Computed values

[PBEsol+SOC] Al4Mn in I4/m: average DOS within approximately ±0.2 eV of the Fermi level = 0.516 states/eV per atom, highest spin moment of any atom = 1.436 μ_B, maximum absolute site-resolved orbital moment m_orb = 0.017 μ_B
[HSE06] Ba2CuPtSb2 in P-6m2: average DOS within approximately ±0.2 eV of the Fermi level = 0.268 states/eV per atom
[optB88-vdW] As3AuCa2Cu4 in P-4m2: average DOS within approximately ±0.2 eV of the Fermi level = 0.323 states/eV per atom
[PBEsol] CoPt2Zn in P4mm: average DOS within approximately ±0.2 eV of the Fermi level = 0.751 states/eV per atom, average Fermi velocity = 3.778 10⁵ m/s, spin polarization near E_F = -48.56 %, highest spin moment of any atom = 1.562 μ_B, magnetocrystalline anisotropy K per atom (K > 0 for an easy axis) = 0.433 meV per atom, magnetocrystalline anisotropy energy density (positive for an easy axis) = 5.165 MJ/m³
[TPSS] Cu7Rh in P-6m2, at 10 gigapascals: average DOS within approximately ±0.2 eV of the Fermi level = 0.376 states/eV per atom
[r2SCAN] AuCuLa2Pt2Zn4 in P-4m2, +2.25% strain along [110], no Poisson relaxation: average DOS within approximately ±0.2 eV of the Fermi level = 0.541 states/eV per atom, strain energy per atom = 2.827 meV per atom, uniaxial stress (+ tensile, − compressive) = 2.215 GPa
[PBEsol] GaPtZr in P-62m, keeping the ZrFeGa lattice: average DOS within approximately ±0.2 eV of the Fermi level = 0.287 states/eV per atom
[r²SCAN+D3(BJ)-ATM] Zr5Al2C3 in R-3m: average DOS within approximately ±0.2 eV of the Fermi level = 0.277 states/eV per atom
[r2SCAN] AlCoCu in I4mm, at 8 gigapascals: average DOS within approximately ±0.2 eV of the Fermi level = 0.417 states/eV per atom, average Fermi velocity = 4.441 10⁵ m/s
[r2SCAN] ZnIr2Ge in Fm-3m: average DOS within approximately ±0.2 eV of the Fermi level = 0.382 states/eV per atom, average Fermi velocity = 3.667 10⁵ m/s
[PBEsol] Pd2Ta in Immm: average DOS within approximately ±0.2 eV of the Fermi level = 0.584 states/eV per atom, average Fermi velocity = 5.297 10⁵ m/s, isotropic shear modulus μ (Hill approximation) = 86.80 GPa, VRH-averaged elastic modulus E = 231.6 GPa, isotropic Poisson ratio (VRH) = 0.334, isotropic aggregate V_P = 4.942 km s⁻¹
[PBEsol] Au4TeSe5 in I4/m, on the lattice of Ag4TeSe5: average DOS within approximately ±0.2 eV of the Fermi level = 0.427 states/eV per atom